Computed values

Crystal	System	Functional	Remark	Result
oxygen interstitial near the heterointerface of an amorphous Al2O3 film on amorphous In3GaZn2O8	a-Al2O3, 2.9 Å from interface 2, neighbours 2 Al + 1 In at q = +2, 2 Al + 1 Zn at q = -2	HISS	one site in one model; the defect moves or rebonds away from this site; the same calculation in HSE06 missed its lab check	E(+1/0) − E_V, with E_V of amorphous In3GaZn2O8 1.39 eV
missing O atom near the interface of amorphous HfO2 with amorphous In3GaZn2O8	distance from interface 1 into the amorphous HfO2: 0.1 Å	HSE06	one site in one model; one charge is only metastable; the defect moves or rebonds away from this site; a lower structure may be missing; this method missed its lab check	E(+2/0) − E_V, with E_V of amorphous In3GaZn2O8 2.94 eV